We ran optB88-vdW//rev-vdW-DF2 on CH3O* → HCHO* + H* on the Si-terminated Mo5Si3(110) surface (remark: not checked against measurements) and found that its ΔrE for separately adsorbed species is 0.03 eV. We ran RPBE on Zr substituting for Al at the (211) twin boundary in θ-CuAl2 (one solute atom per 0.74 nm²) (remark: not checked against measurements) and found that its Rice-Wang change in work of separation per solute atom, solute left in its as-cleaved position (negative if embrittling) is 1.11 eV. We ran RPBE on rescaled r2SCAN geometries on an unsupported (100) film with a thickness of 0.21 nm, made of tetragonal W2N (I4_1/amd) (1-atom-thick layer) and found that its N(EF) is 0.945 states/(eV atom). When an O atom (bonded to H and C; donating an H bond to S) of intact adsorbed acetic acid on bare zinc-blende ZnS(110) (θ = 0.82 nm⁻²) is calculated with r2SCAN ΔSCF on r2SCAN+rVV10 geometries (remark: its lab check passed, but had no case like this), the EB(O 1s) (adsorbate-free surface E_vac = 0, calibrated to one experimental line) is 539.41 eV. When ruthenium diffusion by exchange with a vacancy in cubic RhAl (Pm-3m) (begun from Ru on an Al site and an Al vacancy, lowest pair configuration with Ru relocated to an Rh site) is calculated with r2SCAN (remark: this method missed its lab check; an upper bound), the Q at fixed vacancy concentration is 2.04 eV. We ran HSE06 on the carbon-lanthanum pair (C_O–La_Hf) in orthorhombic HfO2 (Pca2_1) (most stable configuration of each charge state) (remark: the supercell may bias an open shell's anisotropy; a charge isn't stable at this strain; not checked against measurements) and found that its (+1/0) charge transition level above the VBM at +2% biaxial strain in the (001) plane is 3.577 eV and its Fermi level above EV at which the stable charge state changes between +1 and 0, at +1% strain under uniaxial stress along [100] is 3.361 eV. When an S atom (bonded to 3 O and C) of intact adsorbed MeSO3H on pristine cobalt (0001) substrate (θ = 1.19 nm⁻²) is calculated with r2SCAN on r2SCAN+rVV10 geometries (remark: at best metastable, as a reacted form is lower), the Bader atomic charge q(S) in the electronic ground state is 3.15 e, the S Bader charge (core-hole state, incl. hole charge) is 2.27 e and the adsorbate Bader electron gain in the core-hole state (overstates charge transfer) is 0.43. When the transition state of the gas-phase ligand exchange Ir(acac)(cod) + SiH(CH3)3 → IrH(cod) + Si(CH3)3(OC(CH3)(CHC(CH3)(O))) (singlet path, step 2 of 2; acac: acetylacetonate, cod: 1,5-cyclooctadiene) is calculated with ωB97X-D3(BJ), the Ir-O internuclear distance for the bond broken in going from reactants to products is 2.19 Å, the Mayer bond order of the Ir–O bond broken in the reaction is 0.34, the Si-H internuclear distance for the bond broken in going from reactants to products is 2.74 Å, the Mayer bond order of the Si–H bond broken in the reaction is 0.05, the distance between the Ir and H atoms that become bonded in the reaction is 1.63 Å and the Mayer bond order of the Ir–H bond formed in the reaction is 0.87. When a C atom (in CHO2; bonded to H and 2 O) of reacted HCOOH (split into CHO2 (on In) and H (on O)) on surface-fluorinated bixbyite In2O3(111) (3.4 F_br/nm²) (θ = 0.56 nm⁻²) is calculated with PBEsol ΔSCF on r2SCAN+rVV10 geometries (remark: not checked against measurements; other products may be lower; less sure, as electrons probably drifted into a level that the hole pulls down), the C 1s binding energy shift vs. gaseous HCOOH (reference C bonded to H and 2 O) is -1.51 eV. When gaseous GeH(OH) (name: hydrido(hydroxo)germanium) is calculated with G0W0@ωB97X-D3(BJ)//ωB97X-D3(BJ), the IE of occupied level 1, numbered from the top with degenerate levels merged is 9.4 eV, the IE of occupied level 2, numbered from the top with degenerate levels merged is 12.3 eV, the IE of occupied level 3, numbered from the top with degenerate levels merged is 12.9 eV, the IE of occupied level 4, numbered from the top with degenerate levels merged is 15.0 eV and the IE of occupied level 5, numbered from the top with degenerate levels merged is 18.3 eV. We ran PBEsol ΔSCF on r2SCAN+rVV10 geometries on a C atom (in C5H7O2, which has no bond to the surface; bonded to O and 2 C; one of 2 alike) of reacted acetylacetone (enol) (split into C5H7O2 (with no bond to the surface) and H (on N)) on NH2/H-terminated AlN(10-10) (one NH2 on each top-layer Al, one H on each top-layer N) (θ = 1.08 nm⁻²) (remark: its lab check passed, but had no case like this; other products may be lower) and found that its EB(C 1s) (adsorbate-free surface E_vac = 0, calibrated to one experimental line) is 290.69 eV. We ran r2SCAN+rVV10 on germanium dangling bond with two Ge neighbors and one O neighbor, near the interface between Ge(001) and HfO2 (0.4 Å into the Ge from interface 2, the lower (001) face of Ge against HfO2, total charge 0, reaction: among the atoms of Ge-H + HF, a step that breaks Ge-H, O-Hf, Hf-O, O-H and Hf-F and forms Ge-F, Hf-O and H-H) (remark: one path at one site in one model; an end point may not be fully relaxed; may include a change elsewhere in the stack; not checked against measurements) and found that its relative energy of the final state (zero = neutral passivated site alone + HF gas) is -0.22 eV. We ran HSE06 on the oxygen-tin pair (O_N–Sn_Ga) in GaN (most stable configuration of each charge state) (remark: the pair may not be bound; not checked against measurements) and found that its formation enthalpy change ΔHf of the defect (q = +2, EF = E_VBM) at -1.5% hydrostatic volumetric strain is 154 meV, its formation enthalpy change ΔHf of the defect (q = +2, EF = E_VBM) at +1.5% hydrostatic volumetric strain is -149 meV, its change in defect formation energy at -2% biaxial strain in the (001) plane for charge state +2, with the Fermi level at the VBM is 459 meV, its change in defect formation energy at +2% biaxial strain in the (001) plane for charge state +2, with the Fermi level at the VBM is -168 meV, its strain-induced shift in formation energy for the lowest-energy defect orientation, uniaxial stress along [100], -1% strain, q = +2, EF = E_VBM is 149 meV and its strain-induced shift in formation energy for the lowest-energy defect orientation, uniaxial stress along [100], +1% strain, q = +2, EF = E_VBM is -9 meV. When a surface Ti atom (bonded to 8 Si, and to O of the adsorbate; 0.1 Å above the adsorbate-free surface's top heavy atom; one of 2 alike) beside intact adsorbed Si(OEt)4 on clean C54 TiSi2(001) surface (θ = 0.64 nm⁻²) is calculated with r2SCAN ΔSCF on r2SCAN+rVV10 geometries (remark: its lab check passed, but had no case like this; the thin slab distorts; the surface is metastable, as it has a lower form; its calibration, in a metal, may not carry over), the Ti 2p3/2 binding energy (referenced to the Fermi level, calibrated to one measured line) is 454.20 eV. We ran r2SCAN on an In atom (bonded to 6 O; 3.86 Å from the defect) at an O vacancy (charge 0; the missing O was bonded to 1 Ga and 3 Zn; nearest metals Zn at 1.7 Å, Zn at 1.7 Å, Zn at 1.9 Å, Ga at 2.1 Å and Ga at 3.3 Å) in amorphous In-Ga-Zn-O (In:Ga:Zn = 1:3:6) (remark: such values missed their lab check, which had only other elements; a learned potential made the glass) and found that its ¹¹⁵In quadrupole coupling C_Q (eQV_zz/h) is 178 MHz and its ηQ is 0.29. We ran a mean-field microkinetic model on rev-vdW-DF2 (worse than guessing on published processes) on Pt deposition on the (111) face of Pt via thermal ALD half-cycles of Pt(acac)2 and O3 (doses: 10 Pa for 2 s then 100 Pa for 10 s, with 5 s purges, acac: acetylacetonate) (remark: this model missed its lab check; the model has no sink for the precursor's carbon, so any that stays limits growth; saturation is unsure, as dense layers rebuild the surface; self-limited growth) and found that its net Pt deposition per ALD cycle at 200 °C is 1.6 atoms/nm², its net Pt deposition per ALD cycle at 300 °C is 1.7 atoms/nm² and its net Pt deposition per ALD cycle at 400 °C is 1.0 atoms/nm². We ran vdW-DF2 on CO2 adsorbed on the bare (0001) facet of Ti (non-dissociative adsorption, θ = 0.84 nm⁻²) (remark: the same calculation in r2SCAN+rVV10 missed its lab check) and found that its ΔE_ads (negative means binding) is -3.06 eV. When an O vacancy with two H 3.8 and 4.0 Å away (charge +1; as unbonded H and H on metal; the missing O was bonded to 3 Ga; the metals nearest to the vacant site are Ga at 1.7 Å, Ga at 2.1 Å, Ga at 2.5 Å, Ga at 3.0 Å and Ga at 3.4 Å) in Ga-Zn-O in the amorphous phase (Ga:Zn at. ratio 5:1) is calculated with r2SCAN (remark: not checked against measurements; a learned potential made the glass; this form is never the stable one in HSE06), the square root of the second central moment of the full EPR spectrum due to In, Ga and H hyperfine interactions is 23.2 mT, the rms EPR linewidth ΔB_rms (whole pattern, In, Ga and H hyperfine structure, top-contributing nucleus left out) is 4.7 mT and the spin-density participation ratio normalised to a cell of about 170 atoms is 0.018. We ran ωB97M-V//r2SCAN+rVV10 on PH3 adsorbed on hydroxylated α-Al2O3(0001), with 5.1 terminal OH and 5.1 bridging OH per nm² (coverage 0.73 per nm², intact) (remark: not checked against measurements) and found that its ΔE_ads (negative means binding) is -0.38 eV. We ran r2SCAN+rVV10 on the reaction Si-C + H2S → Si-SH + H-C of one molecule with one Si-C bond in amorphous SiOCN with 11% H (modelled as Si40O40N18C10H14) (at one 2.03 Å bond picked for a low transition state, with the attacked Si bonded to 1 O, 1 N and 2 C, and the leaving C to 4 Si at angles of 99°, 115° and 116° to the bond) (remark: this method missed its lab check on reaction energies; the glass is a bond-switching model) and found that its reaction Gibbs energy at 25 °C and 1 bar partial pressure of each gas is 0.94 eV, its reaction Gibbs energy at 400 °C and 1 bar partial pressure of each gas is 1.58 eV and its reaction Gibbs energy at 900 °C and 1 bar partial pressure of each gas is 2.41 eV. We ran r2SCAN+rVV10 on a shorted capacitor of wurtzite Al0.67Sc0.33N (0001) between Ti-ended TiN(111) electrodes (8 cation planes thick, ordered alloy with zigzag chains of the rarer cation, rock-salt TiN strained to fit the film, abrupt single-domain model, polarized from bottom to top, with one added N atom in the layer of cation plane 6 from the bottom, one per 55 Å², neutral cell, planes counted from the interface that the polarization points away from) (remark: not checked against measurements; the electrode is strained by up to 5.6%) and found that its local density of states at the Fermi energy in cation plane 1 is 0.073 per eV per cation, its local density of states at the Fermi energy in cation plane 2 is 0.0068 per eV per cation, its local density of states at the Fermi energy in cation plane 3 is 0.00082 per eV per cation, its local density of states at the Fermi energy in cation plane 4 is 0.00019 per eV per cation, its local density of states at the Fermi energy in cation plane 5 is 0.00079 per eV per cation and its local density of states at the Fermi energy in cation plane 6 is 0.0022 per eV per cation. When O diffusion into the W(110) surface (O coverage 10.5 nm⁻² (6 per cell), least strongly bound atom, lowest-energy adsorption site → lowest-energy subsurface site (depth ≤ 2.15 Å), others stay on the surface) is calculated with rev-vdW-DF2 (remark: not checked against measurements; rough, as the saddle is mainly a motion of other atoms; the saddle leads to a state with another adatom moved), the ZPE-corrected barrier minus uncorrected barrier is 0 eV and the kinetic prefactor (300 °C) is 5.2e+12 s⁻¹. We ran r2SCAN on a Zn atom (neighbours O at 1.97, 2.00 and 2.01 Å; nearest metal Ga at 2.65 Å; 1.93 Å from the defect) at an O vacancy with one H 4.2 Å away (charge 0; as H on metal; the missing O was bonded to 2 In and 1 Ga; the metals nearest to the vacant site are Ga at 1.9 Å, Zn at 1.9 Å, Zn at 2.3 Å, In at 3.1 Å and Ga at 3.8 Å) in amorphous In-Ga-Zn-O (In:Ga:Zn = 1:3:2) (remark: a learned potential made the glass; this form is never the stable one in HSE06) and found that its integrated s spin density within the atom's PAW sphere is 0.051 electrons, its spin-up minus spin-down p occupancy of the atom's PAW sphere is 0.042 electrons and its nd↑ − nd↓ in the atom's PAW sphere is 0.005 electrons. We ran r2SCAN on substitutional iron in cubic Au (Fm-3m) and found that its net Bader charge of iron is 0.91 e, its local magnetic moment on Fe is 3.26 Bohr magnetons, its relaxation volume is -3.4 Å3 and its nearest Fe–Au separation is 2.84 Å. We ran r2SCAN+rVV10 on the band of the Ge-Si stretch of SiH3 bonded to Ge (one mode per cell) at the reacting site after the step Si2H6(g) → SiH3* + SiH3* (at two bonded surface atoms (bare Si and bare Ge)) on otherwise hydrogen-covered silicon (110) face (1.3 nm² supercell) (remark: the product may have lower forms) and found that its mean internuclear distance r of the bonds taking part in the stretch is 2.397 Å and its k∥ (Cartesian, interatomic, along the bond) is 7.8 eV/Å². We ran rev-vdW-DF2 on the sublimation Ag3(C10H10F7N2)3(s) → Ag3(C10H10F7N2)3(g) (C10H10F7N2 has SMILES CC(C)(C)c1cc(C(F)(F)C(F)(F)C(F)(F)F)n[n-]1) (molecular crystal, space group P21/c, 4 formula units per primitive cell, an ordered model of a disordered crystal) (remark: this method missed its lab check on differences between like compounds; this functional's sublimation energies depend on the pseudopotentials) and found that its sublimation energy at 0 K without ZPE is 192.5 kJ mol⁻¹, its latent heat of sublimation at 298 K, estimated by subtracting 2RT from the static energy is 187.5 kJ mol⁻¹, its E(unrelaxed isolated molecule) − E(crystal per molecule) is 199.3 kJ mol⁻¹ and its negative of the intramolecular strain energy in the crystal is -6.8 kJ mol⁻¹. We ran TASK on an O vacancy with 2 N in place of 2 O beside it near the interface of amorphous HfO2 on monolayer WS2 (depth in a-HfO2 = 1.1 Å, relative to interface 1) (remark: one site in one model; one charge is only metastable; involves a charge at which two N have bonded as N2 or its anion; a nearby site is lower; a lower state of another sort isn't counted; the defect moves or rebonds away from this site; includes a wider rearrangement of the stack; the same calculation in HSE06 missed its lab check) and found that its energy separation from the monolayer WS2 VBM up to the (+4/+3) transition level is 1.85 eV. We ran HSE06 ΔSCF on r2SCAN+rVV10 geometries on a Cl atom (bonded to Ta; Cl-Ta 2.26 Å) of intact adsorbed TaCl5 on (2×1)-reconstructed Si0.5Ge0.5(100) with each dimer atom capped by a single H (θ = 0.82 nm⁻²) (remark: not checked against measurements; one random arrangement of the alloy) and found that its core-level Cl 2p3/2 binding-energy shift relative to Cl bonded to Ta in gaseous TaCl5, a mean over 5 such atoms is -1.57 eV. We ran HSE06 on La on Zr's site next to Ta on Zr's site in monoclinic ZrO2 (P21/c) (charge -1, spin 1/2, about C1 symmetry, nucleus: O with 1 Zr at 2.02 Å, 1 Ta at 2.03 Å and 1 La at 2.41 Å, 2.03 Å from the atom with the most spin) and found that its ¹⁷O HFC principal value Aii (lowest in magnitude) is -0.05 MHz, its ¹⁷O HFC principal value Aii (second largest in magnitude) is 7.44 MHz, its largest-magnitude principal value of the ¹⁷O hyperfine tensor is 8.42 MHz and its A_iso^core(¹⁷O) is 0.01 MHz. When an osmium atom occupying a titanium lattice site in tetragonal SrTiO3 (I4/mcm) (charge +1, spin 3/2, about C1 symmetry, nucleus: O with 2 Ti at 1.88 to 2.03 Å and 2 Sr at 2.68 to 2.70 Å, 4.27 Å from the atom with the most spin, mean of 2 alike) is calculated with r2SCAN on HSE06 geometries (remark: some of the distortion may be the host's own), the e²qQ/h for ¹⁷O is -0.80 MHz and the Voronoi atomic spin population ρ is 0.006 electrons. We ran HSE06 on B on Si's site next to Ge on Si's site in α-quartz SiO2 (P3221) (net spin 1 μB at charge -2 and 0 μB at charge -3, in a metastable form at charge -2) (remark: it has rearranged away from the named sites; one charge is never the lowest (negative U); the pair isn't bound at some charges; an unsure charge correction; such values missed their lab check) and found that its PL band width W(0 K) for electron capture by the -2 state is 0.68 eV and its emission linewidth at 0 K for hole capture by the -3 charge state is 0.63 eV. We ran r2SCAN+rVV10 on a freestanding (10-10)-oriented α-Ga2O3 (corundum structure, R-3c) film 13 cation layers thick (indices defined for lattice constants 5.0, 5.0, 13.4 Å, nothing adsorbed) (remark: not checked against measurements) and found that its average Bader charge per cation in cation layer 7 from each surface, both sides averaged is 1.98 e.